Computed values

## hexagonal HfB2 in P6/mmm, vacancy-mediated migration of Co, occupying the Hf lattice site, associated with a missing Hf atom
HSE06 on r²SCAN geometries results
remark: not checked against measurements; an upper bound; a hybrid on so coarse a k-mesh is unreliable in a metal; activation energies built on it missed their lab check
migration energy in the (001) plane: 5.00 eV

## grain-boundary diffusion of interstitial F along the Σ3 (111)[1-10] STGB of CsCl-type RuAl
RPBE results
remark: not checked against measurements
diffusion barrier along [1-10]: 1.48 eV
diffusion barrier along [11-2]: 1.48 eV
minimum migration barrier over directions, relative to the bulk value: 1.38 eV
migration barrier in the easiest direction minus the bulk's, plus the segregation energy: -1.04 eV

## VN in P-6m2, Ni migration by the vacancy mechanism, on V's site, paired with a vacancy of V
r2SCAN meta-GGA results
remark: not checked against measurements; activation energies built on it missed their lab check
migration energy in the (001) plane: 2.06 eV
upper limit on the migration energy for diffusion in all three dimensions: 2.72 eV
peak energy of the highest impurity–vacancy exchange step, measured from the most strongly bound impurity–vacancy pair: 1.71 eV